Simulation summary

Formula; Symmetry; System; Functional; Remark; Surface energy [J/m2]
zincospiroffite (Zn₂Te₃O₈); -; (111) facet; r²SCAN; -; 0.37
UPd5Al2; I4/mmm; (100) surface; r²SCAN; -; 1.53
Cd4TeSe3; P-43m; (331) surface; r2SCAN+rVV10; -; 0.54
Ba₃Ti₃O₆(BO₃)₂; #189; (213̄1) facet; r²SCAN; -; 1.11
Mg13In3; P-6m2; (20-21) surface; r²SCAN; -; 0.67
YHf₃; #221; (221) facet; r²SCAN; -; 1.42
In8Ir(PF6)7F6; P-1; (011) surface; r²SCAN; -; 0.08
Cu₁₉Sn₁₆; #1; (012̄) facet; r²SCAN; -; 0.90
Pd₅GaP; #123; (111) facet; r²SCAN; -; 1.53
HfSeI; #131; (110) facet; r²SCAN; -; 0.30
Fe3Co5; Cmmm; (001) surface; r²SCAN; -; 2.55
Cs2AsTe3; P21/c; (001) surface; r2SCAN+rVV10; -; 0.25
TiSe3; P21/m; (101) surface; r2SCAN+rVV10; -; 0.33
Cu2ZnGeTe2S2; C2; (100) surface; r2SCAN+rVV10; may be polar; 0.87
TlCu₂Te₃; #9; (010) facet; r2SCAN+rVV10; -; 0.49
RhSbAs; P21/c; (001) surface; r2SCAN+rVV10; -; 1.34
Pd₈Au₂Tl; #12; (010) facet; r²SCAN; -; 1.48
BaVO3; Pm-3m; (210) surface; r²SCAN; perhaps lowered by a distortion; 0.73
B2 TiZn; -; (211) facet; r²SCAN; -; 2.13
Y4N3; R-3m; (01-15) surface; r²SCAN; -; 1.25
Mn₅Fe₃; #65; (021) facet; r²SCAN; -; 2.12
LuBi15O24; P1; (10-1) surface; r²SCAN; -; 0.23
Ti₅Al₂CN₂; #166; (0001) facet; r²SCAN; -; 2.27
HoCuAl; #189; (213̄1) facet; r²SCAN; -; 1.53